Formula; Symmetry; Case; Method; Remark; Result
Be atom inserted into amorphous Si3N4; -; charge state q = +2, lowest-energy site per supercell, averaged over supercells; r2SCAN meta-GGA; "this method missed its lab check; a learned potential made the glass; the guest binds to a flaw of the glass in some cells"; distance between Be and the closest atom 1.62 angstrom
indium monophosphide; F-43m; Be_In at the In core of the 30° Shockley partial dislocation, Burgers vector 1/6⟨112⟩, line along ⟨110⟩, glide plane (111), core structure: glide set, with its core atoms paired along the line, one defect per 16.7 Å of line; r2SCAN meta-GGA; -; "dNN(Be) at the dislocation core, q = +1 2.14 angstrom; Loewdin partial charge of the beryllium atom at the dislocation core, for overall defect charge +1 1.36 e; distance of the lowest-energy site from the dislocation core centre, charge state +1 0.9 angstrom; percentage excess in Voronoi volume, in the pristine core, at its preferred site in charge state +1 5.0 %"